Calculated properties

crystal; space group; method; result
tetragonal YSc2Al9; P4/mmm, no. 123; r2SCAN; ρλ along the worst axis 15.2 ×10⁻¹⁶ Ω m²
monoclinic Ca2LaAu2; P2_1/m, no. 11; r2SCAN; ρλ along the worst axis 38.6 ×10⁻¹⁶ Ω m²
HfCoAl2; Cmcm; r2SCAN; ρλ along the worst axis 28.3 ×10⁻¹⁶ Ω m²
SrMg9Zn3; C2/m; r2SCAN; ρλ along the worst axis 19.8 ×10⁻¹⁶ Ω m²
orthorhombic ScCoSi3; Cmmm, no. 65; r2SCAN; ρλ along the worst axis 41.3 ×10⁻¹⁶ Ω m²
rhombohedral Ba4LuMn3O12; R-3m, no. 166; r2SCAN+U; "ρλ along the worst axis 206 ×10⁻¹⁶ Ω m²; transport spin polarization 97 %"
hexagonal Ba2SrSi6; P6/mmm, no. 191; r2SCAN; ρλ along the worst axis 34.0 ×10⁻¹⁶ Ω m²
NdRh4B4; P42/nmc; r2SCAN; ρλ along the worst axis 22.8 ×10⁻¹⁶ Ω m²
tetragonal Y5Co4Si10; P4/mbm, no. 127; r2SCAN; ρλ along the worst axis 48.2 ×10⁻¹⁶ Ω m²
hexagonal IrIn6Ge2; P-62m, no. 189; r2SCAN; ρλ along the worst axis 22.7 ×10⁻¹⁶ Ω m²
tetragonal Co5Ga4Ge; P4/mmm, no. 123; r2SCAN; "ρλ along the worst axis 33.1 ×10⁻¹⁶ Ω m²; transport spin polarization 13 %"
tetragonal Hf2TiAlC; P4/mmm, no. 123; r2SCAN; ρλ along the worst axis 18.8 ×10⁻¹⁶ Ω m²
monoclinic Ba2CuAgAu6; C2/m, no. 12; r2SCAN; ρλ along the worst axis 57.4 ×10⁻¹⁶ Ω m²
tetragonal NiAuAl4; P4/mmm, no. 123; r2SCAN; ρλ along the worst axis 11.9 ×10⁻¹⁶ Ω m²
orthorhombic Mn4Co3Pt; Pmmm, no. 47; r2SCAN; "ρλ along the worst axis 10.5 ×10⁻¹⁶ Ω m²; transport spin polarization 86 %"
orthorhombic Cr2CoNi6; Fmmm, no. 69; r2SCAN; "ρλ along the worst axis 12.5 ×10⁻¹⁶ Ω m²; transport spin polarization 38 %"
HoIrSi3; I4mm; r2SCAN; ρλ along the worst axis 21.1 ×10⁻¹⁶ Ω m²
rhombohedral Ba2Au15Sn2; R-3m, no. 166; r2SCAN; ρλ along the worst axis 29.3 ×10⁻¹⁶ Ω m²
Sc2GaSn; P21/m; r2SCAN; ρλ along the worst axis 37.3 ×10⁻¹⁶ Ω m²
tetragonal Cu3Au4Al; I4/mmm, no. 139; r2SCAN; ρλ along the worst axis 9.39 ×10⁻¹⁶ Ω m²
hexagonal BaCu2Ga3; P6/mmm, no. 191; r2SCAN; ρλ along the worst axis 13.7 ×10⁻¹⁶ Ω m²
orthorhombic SrPdZn2; Cmcm, no. 63; r2SCAN; ρλ along the worst axis 24.7 ×10⁻¹⁶ Ω m²
orthorhombic ZrMnP; Pnma, no. 62; r2SCAN; "ρλ along the worst axis 57.5 ×10⁻¹⁶ Ω m²; transport spin polarization -30 %"
hexagonal Ni7Ge; P-6m2, no. 187; r2SCAN; "ρλ along the worst axis 11.1 ×10⁻¹⁶ Ω m²; transport spin polarization 52 %"
HoCo2Si2; I4/mmm; r2SCAN; ρλ along the worst axis 18.5 ×10⁻¹⁶ Ω m²
rhombohedral Ba6Pd2AgAu; R3, no. 146; r2SCAN; ρλ along the worst axis 63.1 ×10⁻¹⁶ Ω m²
monoclinic Y2NiIr; P2_1/m, no. 11; r2SCAN; ρλ along the worst axis 28.8 ×10⁻¹⁶ Ω m²
tetragonal TaAgAl2; P4/mmm, no. 123; r2SCAN; ρλ along the worst axis 21.9 ×10⁻¹⁶ Ω m²
tetragonal Mg15In4Sn; P4/mmm, no. 123; r2SCAN; ρλ along the worst axis 13.2 ×10⁻¹⁶ Ω m²
rhombohedral Sc3Hf4TaN8; R-3m, no. 166; r2SCAN; ρλ along the worst axis 12.3 ×10⁻¹⁶ Ω m²
tetragonal Zr6InGa; P4/mmm, no. 123; r2SCAN; ρλ along the worst axis 17.6 ×10⁻¹⁶ Ω m²
monoclinic Rh5Zn; C2/m, no. 12; r2SCAN; ρλ along the worst axis 9.79 ×10⁻¹⁶ Ω m²